DFT results

formula; space group; system; theory; remark; result
α-NiMoO4; C2/m; W substituting for Mo (site 1 of 2), 25% W; HSE06; -; "unit cell dimension a 9.605 Å; b 8.781 Å; cell length c 7.654 Å; average distance from the dopant site to its 4 nearest neighbors 1.818 Å; volumetric strain based on volume per atom 0.211 %"
SiSbTe3; R-3; sheet, 1 layer; optPBE-vdW; -; energy of cleavage 0.29 J m⁻²
MgYIn; P31m; Mn substituting for Mg, 1 in 9; SOGGA; doubtful: it includes the strain energy of another functional's geometry; substitutional energy 1.15 eV
MgSn2O3; No. 12; -; LDA; -; atomic volume 16.3 Å³ per atom
NbWMoCo5; No. 38; neutral missing Nb atom, 32 atoms per supercell; PBEsol; doubtful; largest atomic spin magnetic moment 0.312 μ_B
Mg6FePd5In2; No. 12; intermediate defect pair; r2SCAN; -; "DOS within ~0.4 eV of EF 0.369 states/eV per atom; spin polarization near the Fermi level -5.38 %; total spin magnetic moment of the cell 5.17 μ_B; largest atomic spin magnetic moment 2.811 μ_B; binding energy Eb of the defect pair (negative for attraction) -0.054 eV"
SrLa2Sn2; P4/mbm; Sb substituting for Sn, 1 in 12; PBEsol; -; substitutional energy -0.79 eV
akimotoite (MgSiO3); R-3; Pd substituting for Mg, 1 in 8; r2SCAN; -; substitutional energy 6.60 eV
LaNiAuSn2; No. 67; Sb at the Sn position (5-fold site), 1/12 substitution; r2SCAN; -; "unit cell dimension a 6.466 Å; b 6.492 Å; cell length c 10.47 Å; average distance from the dopant site to its 5 nearest neighbors 2.761 Å; volumetric strain based on volume per atom 0.073 %"
LaScZn2; P4/mmm; neutral Sc vacancy, 32-atom cell; HSE06; -; DOS within ~0.4 eV of EF 0.742 states/eV per atom
Mn4CoTe6; No. 148; -; r2SCAN; doubtful; "elastic stiffness c44 19.75 GPa; maximum zone-centre vibrational frequency of the computational cell 177.5 cm⁻¹; isotropic Poisson ratio (VRH) 0.332; polycrystalline longitudinal sound velocity 3.527 km s⁻¹; speed of sound (shear waves, polycrystal) 1.768 km s⁻¹; θD from the mean sound velocity 202.6 K"
Hf2ZrIn3; -; (010) film, about 13 Å thick ({110} on the underlying tetragonal axes), with Ga for the outermost In; PBEsol; -; DOS within ~0.2 eV of EF 0.691 states/eV per atom